First-principles data

Q: What does r²SCAN+rVV10 give for a gain peak (mostly the symmetric C-H stretch of CH3 bonded to C) in the infrared difference spectrum (after less before, reacting groups only, field normal to the surface, 20 cm-1 line width) of the step O-H* + Hf(NEt2)4 → O-Hf(NEt2)3* + HNEt2 on α-cristobalite SiO2(101) with 4.9 single silanols per nm² (1.6 nm² cell) (remark: such values missed their lab check in r2SCAN+rVV10; the product may have lower forms)?
A: The harmonic vibrational wavenumber ν̃ is 3015 1/cm.